Relaxed structures from a DFT study of a vacancy of Hf next to a vacancy of O in HfO2 (P21/c)

They can include metastable forms and reference structures, such as a clean host or a free molecule. Learned potentials proposed many of the starting structures, and made any amorphous part.

A periodic cell (Hf47O95, charge -2), relaxed in HSE06:
142
Lattice="-4.2489 10.3633 -5.2169 4.2489 10.3633 5.2169 11.0918 -5.1816 -5.2374" pbc="T T T"
Hf 7.749 5.472 -8.827
O 6.025 6.392 -8.095
O 6.565 9.125 -7.862
O 6.652 3.824 -7.726
O 8.458 0.855 -7.08
O 8.518 5.992 -7.067
O 3.333 6.038 -7.023
O 8.462 11.126 -6.947
Hf 5.149 5.069 -6.738
Hf 5.124 10.081 -6.748
Hf 7.296 2.383 -6.318
Hf 2.186 7.553 -6.303
O 9.016 -1.703 -6.018
O 9.051 3.401 -6.043
O 3.926 3.484 -6.027
O -1.185 8.648 -6.028
O 3.872 8.632 -6.034
O 10.869 -3.885 -5.398
O 5.734 1.251 -5.358
O 5.736 11.682 -5.364
O 10.846 1.225 -5.343
O 0.599 6.43 -5.338
O 10.823 6.428 -5.318
O 10.955 9.063 -5.282
O 0.626 11.625 -5.344
O 10.893 11.642 -5.347
O 5.534 6.314 -5.181
O 6.28 3.891 -5.122
O 1.098 9.118 -5.112
O 6.088 9.236 -5.061
O -2.148 12.077 -4.455
O 8.066 1.686 -4.44
O 2.878 6.938 -4.399
O 2.927 12.085 -4.415
O 8.048 12.102 -4.428
O 8.064 6.924 -4.306
Hf 4.673 2.834 -4.162
Hf 4.714 7.968 -4.195
Hf 4.662 13.149 -4.15
Hf 9.793 -2.391 -4.099
Hf 9.766 2.806 -4.138
Hf -0.442 7.988 -4.116
Hf -0.456 13.162 -4.145
Hf 9.758 13.212 -4.135
Hf 9.713 7.853 -4.033
Hf 6.871 5.457 -3.755
Hf 11.934 0.143 -3.685
Hf 6.884 0.207 -3.696
Hf 1.765 5.412 -3.699
Hf 11.991 5.374 -3.7
Hf 1.773 10.556 -3.688
Hf 6.865 10.573 -3.737
Hf 11.952 10.583 -3.71
Hf 6.875 15.758 -3.691
O 8.615 9.512 -3.498
O 8.497 -0.947 -3.399
O 3.46 4.305 -3.406
O 8.601 4.304 -3.423
O -1.623 9.457 -3.436
O 3.471 9.488 -3.397
O 8.545 14.641 -3.425
O 3.49 14.688 -3.437
O 10.408 11.691 -2.753
O 5.302 1.334 -2.739
O 10.455 1.374 -2.729
O 0.181 6.504 -2.714
O 5.307 6.536 -2.665
O 10.434 6.499 -2.682
O 0.202 11.708 -2.72
O 5.308 11.692 -2.739
O 5.28 16.878 -2.728
O 5.76 -1.34 -2.506
O 0.638 3.842 -2.526
O 5.774 3.841 -2.514
O 10.913 3.869 -2.492
O 0.694 9.01 -2.496
O 5.804 9.033 -2.488
O 10.908 9.013 -2.524
O 0.712 14.233 -2.526
O 5.765 14.203 -2.502
O 2.509 0.88 -1.836
O 7.626 0.873 -1.82
O 7.593 6.019 -1.774
O 2.495 6.051 -1.8
O 12.746 6.055 -1.819
O 2.497 11.244 -1.795
O 7.618 11.223 -1.809
O 2.481 16.423 -1.816
Hf 4.23 10.141 -1.551
Hf 9.331 10.152 -1.557
Hf -0.801 15.487 -1.623
Hf 4.225 -0.202 -1.542
Hf -0.905 4.954 -1.53
Hf 4.236 4.978 -1.537
Hf 9.31 4.952 -1.522
Hf -0.966 10.156 -1.542
Hf 4.21 15.335 -1.531
Hf 1.327 2.382 -1.098
Hf 6.446 2.362 -1.11
Hf 11.553 2.38 -1.094
Hf 1.311 7.547 -1.065
Hf 6.438 7.556 -1.1
Hf 11.574 7.555 -1.064
Hf 1.289 12.719 -1.099
Hf 6.476 12.755 -1.101
Hf 1.356 17.973 -1.054
O 8.175 8.626 -0.85
O 13.296 3.448 -0.846
O 3.038 3.497 -0.781
O 8.15 3.452 -0.808
O 3.035 8.645 -0.794
O 2.981 13.856 -0.803
O 4.869 6.441 -0.089
O 9.968 6.437 -0.116
O 4.872 11.636 -0.136
O 0.269 3.915 0.07
O 5.361 3.932 0.096
O 10.466 3.93 0.099
O 0.257 9.082 0.149
O 5.35 9.119 0.099
O 10.458 9.11 0.088
O 5.332 14.293 0.095
O 0.241 19.494 0.117
O 2.079 6.882 0.844
O 7.18 6.928 0.804
O 12.269 6.9 0.789
O 2.028 12.107 0.796
O 7.188 12.099 0.788
O 2.081 17.251 0.809
Hf 3.771 8.007 1.062
Hf 8.911 7.99 1.069
Hf 3.776 13.17 1.063
Hf 6.044 5.394 1.496
Hf 6.014 10.594 1.497
O 2.629 9.519 1.797
O 7.724 9.502 1.776
O 2.556 14.649 1.785
O 2.583 4.227 1.922
O 4.436 6.529 2.5
O 4.443 11.696 2.463
O 4.932 9.03 2.713
Hf 3.383 10.165 3.711

A periodic cell (Hf47O95), relaxed in HSE06:
142
Lattice="-4.2489 10.3633 -5.2169 4.2489 10.3633 5.2169 11.0918 -5.1816 -5.2374" pbc="T T T"
O 5.989 6.639 -7.804
O 6.689 9.11 -7.755
O 6.509 3.734 -7.651
O 8.655 6.073 -7.431
O 8.491 11.278 -7.055
O 8.489 0.898 -7.044
O 3.324 6.029 -7.033
Hf 5.126 4.989 -6.789
Hf 5.1 10.14 -6.772
Hf 7.335 7.546 -6.471
Hf 7.265 2.385 -6.336
Hf 2.241 7.564 -6.344
O 8.978 3.584 -6.094
O 9.009 -1.688 -6.035
O 3.877 3.506 -5.962
O 3.919 8.647 -6.02
O 9.039 8.666 -6.046
O -1.245 8.749 -5.868
O 10.863 -3.794 -5.459
O 10.833 1.279 -5.37
O 5.734 1.255 -5.337
O 0.634 6.441 -5.348
O 5.764 6.435 -5.293
O 10.893 6.43 -5.312
O 0.567 11.614 -5.276
O 5.729 11.618 -5.349
O 10.889 11.583 -5.328
O 6.252 9.078 -5.16
O 6.217 3.915 -5.069
O 1.142 9.088 -5.125
O 8.152 6.743 -4.636
O 8.073 12.053 -4.45
O 8.063 1.727 -4.439
O 2.947 6.866 -4.421
O 2.919 12.064 -4.419
Hf -0.357 7.812 -4.242
Hf 4.686 7.959 -4.154
Hf 9.745 7.977 -4.16
Hf 9.841 -2.46 -4.136
Hf 4.661 2.793 -4.136
Hf 9.753 2.813 -4.147
Hf 4.651 13.165 -4.146
Hf 9.799 13.236 -4.124
Hf -0.463 13.198 -3.983
Hf 6.908 0.204 -3.702
Hf 11.977 0.231 -3.72
Hf 1.819 5.354 -3.685
Hf 6.869 5.403 -3.722
Hf 12.024 5.397 -3.651
Hf 1.764 10.573 -3.714
Hf 6.883 10.58 -3.738
Hf 11.97 10.573 -3.703
Hf 6.875 15.766 -3.713
O 8.604 -0.89 -3.423
O 8.573 4.283 -3.405
O 3.438 9.446 -3.413
O 8.546 9.412 -3.401
O 3.447 14.658 -3.405
O 8.536 14.662 -3.407
O 3.432 4.202 -3.291
O -2.355 12.356 -3.115
O 10.415 1.367 -2.752
O 5.297 11.67 -2.757
O 5.305 1.321 -2.706
O 0.263 6.476 -2.735
O 5.28 6.477 -2.701
O 10.423 6.519 -2.735
O 10.41 11.639 -2.746
O 0.199 11.669 -2.683
O 5.286 16.878 -2.737
O 0.347 9.039 -2.613
O 5.787 -1.335 -2.509
O 0.649 3.83 -2.525
O 5.77 3.842 -2.454
O 10.89 3.867 -2.517
O 5.775 9.005 -2.53
O 10.899 9.03 -2.51
O 0.667 14.208 -2.463
O 5.765 14.187 -2.52
O 7.655 6.127 -1.884
O 7.627 11.249 -1.853
O 2.481 0.89 -1.768
O 7.62 0.878 -1.814
O 2.499 5.996 -1.756
O 12.749 6.079 -1.821
O 2.476 11.196 -1.81
O 2.519 16.45 -1.782
Hf 4.226 10.143 -1.552
Hf 4.22 15.323 -1.566
Hf 4.211 -0.197 -1.517
Hf -0.931 4.965 -1.516
Hf 9.328 4.973 -1.541
Hf 9.334 10.143 -1.54
Hf -0.905 15.369 -1.5
Hf 4.199 4.897 -1.444
Hf -0.825 10.204 -1.395
Hf 1.223 2.4 -1.191
Hf 6.428 2.366 -1.078
Hf 11.562 2.396 -1.084
Hf 1.328 7.529 -1.079
Hf 6.428 7.547 -1.098
Hf 11.566 7.564 -1.091
Hf 1.352 12.744 -1.06
Hf 6.469 12.739 -1.101
Hf 1.282 17.998 -1.039
O 8.115 3.488 -0.795
O 13.178 3.554 -0.779
O 3.008 8.652 -0.825
O 8.116 8.682 -0.775
O 3.053 13.817 -0.824
O 2.97 3.333 -0.624
O 4.885 11.626 -0.152
O 4.866 6.427 -0.101
O 9.981 6.448 -0.13
O 0.156 19.372 0.007
O 0.278 3.945 0.098
O 10.43 3.927 0.098
O 0.261 9.107 0.108
O 5.329 9.107 0.088
O 10.457 9.11 0.102
O 0.245 14.255 0.137
O 5.357 14.306 0.1
O 5.322 3.915 0.168
O 2.048 6.935 0.776
O 7.19 6.878 0.773
O 12.307 6.896 0.781
O 7.204 12.041 0.782
O 2.093 12.077 0.798
O 2.068 17.352 0.887
Hf 3.78 8.002 1.087
Hf 8.901 7.994 1.073
Hf 3.794 13.174 1.054
Hf 6.007 10.566 1.51
Hf 6.005 5.432 1.551
O 2.67 4.434 1.777
O 2.62 9.477 1.845
O 2.624 14.696 1.785
O 7.695 9.449 1.866
O 4.453 11.693 2.426
O 4.444 6.554 2.514
O 4.948 9.052 2.695
Hf 3.4 10.152 3.766

A periodic cell (Hf47O95, charge +2, net moment 2 μB), relaxed in HSE06:
142
Lattice="-4.2489 10.3633 -5.2169 4.2489 10.3633 5.2169 11.0918 -5.1816 -5.2374" pbc="T T T"
O 6.052 6.64 -7.763
O 6.682 9.091 -7.734
O 6.517 3.725 -7.644
O 8.623 6.147 -7.211
O 8.513 11.25 -7.061
O 8.473 0.88 -7.043
O 3.335 6.041 -7.03
Hf 5.12 4.988 -6.773
Hf 5.074 10.151 -6.783
Hf 7.273 2.374 -6.317
Hf 2.232 7.571 -6.347
Hf 7.154 7.632 -6.285
O 9.003 3.542 -6.087
O 9.027 -1.714 -6.041
O 3.883 3.496 -5.974
O 3.918 8.645 -6.013
O 8.987 8.617 -6.041
O -1.307 8.785 -5.845
O 10.841 1.261 -5.358
O 0.611 6.452 -5.351
O 5.752 11.618 -5.364
O 5.737 1.246 -5.335
O 10.873 6.415 -5.324
O 0.588 11.644 -5.306
O 10.886 11.575 -5.334
O 5.7 6.435 -5.242
O 6.222 3.92 -5.074
O 1.11 9.107 -5.143
O 6.202 9.089 -5.117
O 8.099 6.761 -4.583
O 8.065 1.724 -4.427
O 2.904 6.894 -4.408
O 2.913 12.082 -4.421
O 8.051 12.063 -4.445
Hf -0.374 7.828 -4.241
Hf 9.731 7.962 -4.154
Hf 4.658 13.172 -4.153
Hf 9.838 -2.465 -4.129
Hf 4.656 2.789 -4.143
Hf 9.761 2.795 -4.142
Hf 4.62 7.963 -4.106
Hf -0.268 13.267 -4.086
Hf 9.735 13.17 -4.021
Hf 6.896 0.196 -3.717
Hf 11.989 0.195 -3.716
Hf 1.795 5.358 -3.696
Hf 6.864 5.381 -3.69
Hf 12.008 5.395 -3.68
Hf 1.749 10.579 -3.719
Hf 6.863 10.582 -3.702
Hf 11.964 10.565 -3.709
Hf 6.873 15.768 -3.709
O 8.608 -0.896 -3.432
O 8.598 4.288 -3.409
O 8.534 9.415 -3.405
O 3.418 9.47 -3.407
O 3.472 14.681 -3.419
O 8.532 14.651 -3.393
O 3.436 4.222 -3.32
O -2.328 10.638 -3.071
O 5.284 11.676 -2.754
O 5.313 1.317 -2.717
O 10.439 1.351 -2.742
O 0.24 6.479 -2.732
O 5.269 6.481 -2.679
O 10.423 6.508 -2.735
O 10.399 11.621 -2.733
O 0.15 11.723 -2.721
O 5.294 16.882 -2.733
O 0.407 9.028 -2.62
O 5.788 -1.33 -2.516
O 0.641 3.845 -2.543
O 5.775 3.839 -2.469
O 10.931 3.849 -2.511
O 5.751 9.015 -2.51
O 10.893 9.02 -2.521
O 0.718 14.249 -2.483
O 5.775 14.191 -2.527
O 7.644 6.101 -1.851
O 7.629 11.256 -1.855
O 2.487 0.916 -1.777
O 7.626 0.872 -1.828
O 2.498 5.996 -1.779
O 12.739 6.066 -1.827
O 2.43 11.185 -1.804
O 2.539 16.481 -1.789
Hf 4.239 15.319 -1.568
Hf 4.197 -0.195 -1.524
Hf 4.214 4.941 -1.491
Hf -0.94 4.97 -1.518
Hf 9.347 4.974 -1.54
Hf 9.33 10.132 -1.538
Hf 4.201 10.15 -1.531
Hf -0.912 15.308 -1.496
Hf -0.801 10.143 -1.4
Hf 1.251 2.442 -1.217
Hf 6.464 2.361 -1.114
Hf 11.57 2.364 -1.1
Hf 1.333 7.507 -1.081
Hf 6.43 7.558 -1.088
Hf 11.563 7.571 -1.09
Hf 1.336 12.747 -1.067
Hf 6.462 12.741 -1.1
Hf 1.293 17.934 -1.073
O 8.152 3.469 -0.812
O 13.362 3.49 -0.799
O 3.01 8.634 -0.819
O 8.12 8.684 -0.772
O 3.04 13.826 -0.838
O 3.006 3.367 -0.635
O -0.156 1.389 -0.209
O 4.871 11.632 -0.152
O 4.874 6.435 -0.093
O 9.99 6.447 -0.122
O 0.026 19.383 0.021
O 0.288 3.929 0.102
O 10.479 3.92 0.084
O 5.391 3.956 0.135
O 0.271 9.092 0.098
O 5.323 9.11 0.104
O 10.47 9.101 0.092
O 0.21 14.247 0.116
O 5.352 14.311 0.083
O 2.08 6.869 0.776
O 7.197 6.912 0.784
O 12.332 6.875 0.775
O 7.196 12.043 0.778
O 2.073 12.094 0.795
O 2.033 17.375 0.883
Hf 3.778 13.184 1.033
Hf 3.777 7.997 1.095
Hf 8.912 7.998 1.076
Hf 6.04 5.467 1.547
Hf 6.012 10.565 1.507
O 2.591 4.187 1.847
O 2.625 9.504 1.814
O 2.616 14.706 1.772
O 7.692 9.45 1.871
O 4.449 11.707 2.42
O 4.437 6.526 2.509
O 4.938 9.05 2.728
Hf 3.4 10.258 3.694

A periodic cell (Hf47O95, charge +1, net moment 1 μB), relaxed in HSE06:
142
Lattice="-4.2489 10.3633 -5.2169 4.2489 10.3633 5.2169 11.0918 -5.1816 -5.2374" pbc="T T T"
O 6.054 6.646 -7.762
O 6.524 3.737 -7.655
O 6.683 9.093 -7.735
O 8.627 6.15 -7.2
O 8.512 11.253 -7.075
O 8.479 0.883 -7.047
O 3.338 6.038 -7.035
Hf 5.126 4.98 -6.791
Hf 5.08 10.162 -6.784
Hf 2.241 7.568 -6.354
Hf 7.267 2.38 -6.342
Hf 7.157 7.637 -6.286
O 9.005 3.545 -6.096
O 9.023 -1.702 -6.035
O 3.88 3.499 -5.978
O 3.927 8.645 -6.019
O 8.991 8.619 -6.043
O -1.248 8.751 -5.877
O 10.911 -3.793 -5.44
O 10.842 1.263 -5.365
O 0.63 6.446 -5.354
O 5.732 11.619 -5.352
O 5.735 1.254 -5.349
O 10.877 6.413 -5.324
O 0.586 11.642 -5.312
O 10.886 11.562 -5.338
O 5.703 6.438 -5.246
O 6.221 3.922 -5.082
O 1.136 9.109 -5.145
O 6.21 9.096 -5.121
O 8.1 6.765 -4.583
O 8.074 12.054 -4.456
O 8.061 1.727 -4.439
O 2.912 6.892 -4.411
O 2.906 12.084 -4.425
Hf 4.658 2.79 -4.151
Hf -0.359 7.822 -4.25
Hf 9.739 7.962 -4.157
Hf 4.654 13.171 -4.153
Hf 9.838 -2.466 -4.132
Hf 9.757 2.8 -4.148
Hf 4.627 7.967 -4.111
Hf 9.802 13.232 -4.129
Hf -0.271 13.268 -4.091
Hf 6.903 0.199 -3.728
Hf 11.985 0.199 -3.718
Hf 1.8 5.353 -3.7
Hf 6.859 5.384 -3.697
Hf 12.028 5.39 -3.656
Hf 1.751 10.579 -3.723
Hf 6.881 10.603 -3.714
Hf 11.966 10.57 -3.714
Hf 6.879 15.761 -3.716
O 8.609 -0.89 -3.433
O 8.579 4.286 -3.417
O 8.54 9.415 -3.412
O 3.422 9.472 -3.411
O 3.467 14.679 -3.42
O 8.55 14.667 -3.408
O 3.442 4.225 -3.324
O -2.318 10.664 -3.074
O 10.429 1.346 -2.758
O 10.411 11.64 -2.754
O 5.287 11.68 -2.751
O 5.317 1.32 -2.728
O 0.25 6.474 -2.736
O 5.267 6.482 -2.682
O 10.425 6.508 -2.738
O 0.154 11.724 -2.724
O 5.298 16.883 -2.74
O 0.41 9.028 -2.625
O 5.797 -1.332 -2.524
O 0.647 3.839 -2.539
O 5.773 3.84 -2.473
O 10.895 3.853 -2.528
O 5.752 9.012 -2.515
O 10.898 9.02 -2.527
O 0.716 14.248 -2.486
O 5.775 14.193 -2.526
O 7.641 6.104 -1.858
O 7.626 11.253 -1.853
O 2.489 0.903 -1.771
O 7.624 0.874 -1.831
O 2.504 5.998 -1.784
O 12.759 6.077 -1.829
O 2.436 11.186 -1.811
O 2.536 16.471 -1.789
Hf 9.339 10.142 -1.554
Hf 4.226 15.324 -1.57
Hf 4.209 -0.198 -1.535
Hf 4.213 4.938 -1.489
Hf -0.938 4.966 -1.521
Hf 9.339 4.973 -1.546
Hf 4.208 10.15 -1.537
Hf -0.911 15.316 -1.502
Hf -0.795 10.143 -1.4
Hf 1.233 2.415 -1.215
Hf 6.461 2.362 -1.118
Hf 11.576 2.387 -1.092
Hf 1.334 7.507 -1.083
Hf 6.434 7.562 -1.093
Hf 11.576 7.56 -1.099
Hf 1.339 12.745 -1.067
Hf 6.461 12.744 -1.102
Hf 1.276 17.992 -1.036
O 8.138 3.471 -0.817
O 13.185 3.548 -0.786
O 3.008 8.64 -0.821
O 8.129 8.684 -0.786
O 3.044 13.818 -0.836
O 3.001 3.36 -0.642
O 4.874 11.628 -0.152
O 4.878 6.436 -0.097
O 9.993 6.45 -0.132
O 0.156 19.368 0.007
O 0.287 3.927 0.101
O 10.441 3.926 0.089
O 5.386 3.958 0.135
O 0.276 9.089 0.094
O 5.327 9.112 0.093
O 10.472 9.111 0.084
O 0.217 14.241 0.113
O 5.35 14.305 0.088
O 2.086 6.859 0.762
O 7.201 6.917 0.779
O 12.324 6.886 0.778
O 2.083 12.077 0.786
O 7.194 12.051 0.78
O 2.067 17.351 0.885
Hf 3.783 13.172 1.044
Hf 3.783 7.992 1.089
Hf 8.92 8.001 1.067
Hf 6.006 10.566 1.508
Hf 6.042 5.479 1.563
O 2.588 4.184 1.841
O 2.618 9.463 1.844
O 2.615 14.689 1.779
O 7.705 9.463 1.853
O 4.45 11.697 2.428
O 4.428 6.532 2.51
O 4.95 9.047 2.695
Hf 3.409 10.152 3.766

A periodic cell (Hf47O95, charge +1, net moment 1 μB), relaxed in HSE06:
142
Lattice="-4.2489 10.3633 -5.2169 4.2489 10.3633 5.2169 11.0918 -5.1816 -5.2374" pbc="T T T"
O 6.521 3.75 -7.654
O 6.02 6.653 -7.746
O 6.683 9.103 -7.731
O 8.669 6.255 -7.527
O 8.498 11.262 -7.055
O 8.487 0.906 -7.045
O 3.33 6.037 -7.025
Hf 5.117 4.981 -6.782
Hf 5.078 10.162 -6.777
Hf 7.261 2.391 -6.342
Hf 2.241 7.572 -6.345
Hf 7.17 7.621 -6.3
O 8.971 3.63 -6.119
O 8.998 8.62 -6.055
O 9.012 -1.687 -6.022
O 3.875 3.5 -5.966
O 3.924 8.651 -6.005
O -1.249 8.756 -5.86
O 10.876 -3.791 -5.443
O 10.833 1.282 -5.364
O 5.737 1.257 -5.342
O 0.633 6.442 -5.349
O 10.888 6.428 -5.314
O 0.585 11.63 -5.292
O 5.731 11.615 -5.343
O 10.886 11.572 -5.327
O 5.714 6.44 -5.235
O 6.213 3.92 -5.075
O 1.139 9.1 -5.125
O 6.224 9.081 -5.12
O 8.146 6.7 -4.659
O 8.068 1.736 -4.45
O 2.919 6.885 -4.403
O 2.918 12.071 -4.421
O 8.072 12.054 -4.445
Hf -0.357 7.81 -4.245
Hf 9.739 7.964 -4.159
Hf 9.842 -2.461 -4.122
Hf 4.655 2.789 -4.14
Hf 9.757 2.809 -4.14
Hf 4.634 7.962 -4.103
Hf -0.345 13.226 -4.052
Hf 4.653 13.173 -4.143
Hf 9.8 13.237 -4.122
Hf 6.904 0.208 -3.719
Hf 11.98 0.213 -3.709
Hf 1.808 5.35 -3.687
Hf 6.859 5.382 -3.697
Hf 1.762 10.581 -3.713
Hf 6.881 10.6 -3.711
Hf 11.965 10.573 -3.702
Hf 6.876 15.767 -3.709
Hf 12.033 5.4 -3.639
O 8.606 -0.884 -3.424
O 8.571 4.274 -3.399
O 8.532 9.398 -3.405
O 3.42 9.458 -3.394
O -2.349 12.062 -3.429
O 3.454 14.665 -3.404
O 8.543 14.667 -3.398
O 3.44 4.217 -3.305
O 10.419 1.363 -2.751
O 5.312 1.323 -2.715
O 0.26 6.478 -2.729
O 5.27 6.479 -2.673
O 10.423 6.516 -2.735
O 10.409 11.646 -2.744
O 0.186 11.692 -2.69
O 5.29 11.678 -2.743
O 5.293 16.884 -2.734
O 0.358 9.043 -2.611
O 5.795 -1.327 -2.511
O 0.646 3.837 -2.523
O 5.776 3.845 -2.462
O 10.893 3.863 -2.519
O 5.757 9.011 -2.51
O 10.895 9.029 -2.515
O 0.696 14.225 -2.471
O 5.771 14.193 -2.518
O 7.658 6.132 -1.884
O 2.485 0.9 -1.762
O 7.626 0.888 -1.829
O 2.504 5.997 -1.765
O 12.754 6.081 -1.816
O 2.458 11.195 -1.801
O 7.628 11.253 -1.85
O 2.53 16.467 -1.784
Hf 4.226 15.326 -1.564
Hf 4.208 -0.198 -1.52
Hf 4.208 4.921 -1.463
Hf -0.939 4.97 -1.511
Hf 9.336 4.976 -1.539
Hf 4.217 10.149 -1.528
Hf 9.335 10.141 -1.542
Hf -0.914 15.334 -1.494
Hf -0.779 10.182 -1.378
Hf 1.226 2.41 -1.194
Hf 6.448 2.369 -1.097
Hf 11.57 2.393 -1.08
Hf 1.338 7.509 -1.073
Hf 6.431 7.556 -1.085
Hf 11.571 7.568 -1.087
Hf 6.461 12.742 -1.094
Hf 1.356 12.752 -1.058
Hf 1.277 17.993 -1.031
O 8.124 3.49 -0.796
O 13.182 3.552 -0.775
O 3.005 8.648 -0.811
O 8.119 8.69 -0.77
O 3.05 13.826 -0.818
O 2.985 3.353 -0.632
O 4.872 6.431 -0.087
O 9.99 6.452 -0.126
O 4.877 11.628 -0.141
O 0.158 19.374 0.016
O 0.279 3.941 0.108
O 10.437 3.928 0.098
O 0.265 9.108 0.099
O 5.326 9.108 0.102
O 10.463 9.114 0.097
O 0.216 14.246 0.128
O 5.355 14.304 0.101
O 5.355 3.933 0.153
O 2.067 6.89 0.776
O 7.201 6.891 0.777
O 12.318 6.895 0.789
O 7.199 12.043 0.785
O 2.088 12.082 0.8
O 2.069 17.348 0.888
Hf 3.783 7.995 1.099
Hf 8.91 8 1.076
Hf 3.789 13.176 1.06
Hf 6.006 10.566 1.519
Hf 6.024 5.457 1.566
O 2.627 4.297 1.825
O 2.615 14.693 1.793
O 2.616 9.468 1.854
O 7.697 9.453 1.871
O 4.451 11.696 2.437
O 4.431 6.537 2.522
O 4.946 9.048 2.703
Hf 3.406 10.152 3.774

A periodic cell (Hf47O95, charge -1, net moment 1 μB), relaxed in HSE06:
142
Lattice="-4.2489 10.3633 -5.2169 4.2489 10.3633 5.2169 11.0918 -5.1816 -5.2374" pbc="T T T"
O 5.972 6.631 -7.789
O 6.523 3.713 -7.657
O 6.721 9.059 -7.731
O 8.505 11.263 -7.052
O 8.478 0.855 -7.028
O 3.322 6.003 -7.011
O 8.507 6.02 -6.944
Hf 5.152 4.978 -6.792
Hf 5.12 10.122 -6.764
Hf 7.311 7.484 -6.366
Hf 7.291 2.379 -6.329
Hf 2.246 7.549 -6.332
O 9.044 3.441 -6.086
O 8.996 -1.694 -6.031
O 3.898 3.478 -5.985
O 3.926 8.629 -6.024
O 9.035 8.648 -6.028
O -1.241 8.738 -5.882
O 10.761 -3.8 -5.493
O 10.841 1.261 -5.351
O 5.74 1.255 -5.332
O 0.628 6.434 -5.332
O 5.741 6.42 -5.266
O 10.87 6.447 -5.284
O 0.59 11.621 -5.303
O 5.729 11.624 -5.342
O 10.885 11.577 -5.329
O 6.239 3.918 -5.079
O 1.142 9.095 -5.133
O 6.212 9.111 -5.113
O 8.052 1.729 -4.401
O 2.927 6.894 -4.412
O 8.04 6.911 -4.398
O 2.901 12.079 -4.404
O 8.062 12.069 -4.433
Hf -0.365 7.826 -4.23
O -2.302 12.363 -4.248
Hf 9.843 -2.482 -4.123
Hf 4.674 2.801 -4.144
Hf 9.76 2.804 -4.149
Hf 4.67 7.977 -4.137
Hf 9.74 7.996 -4.126
Hf -0.383 13.224 -4.102
Hf 4.647 13.16 -4.143
Hf 9.805 13.229 -4.126
Hf 6.919 0.193 -3.696
Hf 11.975 0.208 -3.707
Hf 1.808 5.362 -3.669
Hf 6.866 5.401 -3.693
Hf 12.006 5.393 -3.66
Hf 1.726 10.575 -3.697
Hf 6.876 10.59 -3.718
Hf 11.979 10.572 -3.696
Hf 6.877 15.757 -3.697
O 8.623 -0.893 -3.417
O 3.486 4.286 -3.37
O 8.603 4.327 -3.437
O 3.417 9.461 -3.403
O 8.572 9.483 -3.402
O 3.466 14.679 -3.415
O 8.551 14.668 -3.413
O 5.321 1.318 -2.712
O 10.425 1.338 -2.741
O 0.246 6.492 -2.716
O 5.295 6.514 -2.694
O 10.407 6.515 -2.716
O 10.415 11.632 -2.746
O 0.145 11.715 -2.698
O 5.285 11.679 -2.743
O 5.287 16.876 -2.722
O 0.292 9.077 -2.648
O 5.796 -1.346 -2.51
O 0.674 3.826 -2.492
O 5.789 3.838 -2.479
O 10.89 3.848 -2.509
O 5.761 9.025 -2.505
O 10.9 9.022 -2.508
O 0.694 14.23 -2.476
O 5.767 14.186 -2.508
O 7.625 0.847 -1.795
O 2.507 0.881 -1.765
O 7.608 6.048 -1.791
O 2.511 6.054 -1.783
O 12.719 6.058 -1.816
O 2.444 11.199 -1.804
O 7.611 11.239 -1.818
O 2.518 16.445 -1.767
Hf 4.216 15.316 -1.55
Hf 4.227 -0.21 -1.525
Hf -0.916 4.942 -1.503
Hf 4.227 4.958 -1.492
Hf 9.335 4.972 -1.531
Hf 4.208 10.151 -1.538
Hf 9.34 10.158 -1.534
Hf -0.9 15.333 -1.495
Hf -0.947 10.266 -1.385
Hf 1.282 2.365 -1.091
Hf 6.452 2.36 -1.097
Hf 11.566 2.385 -1.081
Hf 1.296 7.55 -1.068
Hf 6.436 7.56 -1.085
Hf 11.567 7.559 -1.081
Hf 6.468 12.747 -1.086
Hf 1.332 12.752 -1.055
Hf 1.274 17.995 -1.039
O 8.152 3.444 -0.82
O 3.056 3.458 -0.763
O 13.182 3.537 -0.783
O 2.993 8.664 -0.812
O 8.141 8.661 -0.793
O 3.056 13.804 -0.82
O 4.87 6.449 -0.092
O 9.973 6.443 -0.115
O 4.88 11.626 -0.138
O 0.157 19.373 0.002
O 0.259 3.946 0.11
O 5.386 3.949 0.13
O 10.435 3.929 0.108
O 0.255 9.113 0.119
O 5.326 9.115 0.094
O 10.462 9.113 0.105
O 0.256 14.266 0.133
O 5.356 14.3 0.113
O 2.057 6.906 0.774
O 7.18 6.919 0.808
O 12.284 6.905 0.803
O 2.089 12.079 0.808
O 7.195 12.068 0.807
O 2.056 17.365 0.902
Hf 3.775 8 1.089
Hf 8.914 7.99 1.079
Hf 3.805 13.163 1.082
Hf 6.007 10.573 1.521
Hf 6.015 5.444 1.558
O 2.642 4.333 1.798
O 2.613 9.478 1.837
O 2.639 14.694 1.787
O 7.714 9.467 1.85
O 4.469 11.685 2.448
O 4.435 6.545 2.515
O 4.951 9.044 2.692
Hf 3.387 10.155 3.758
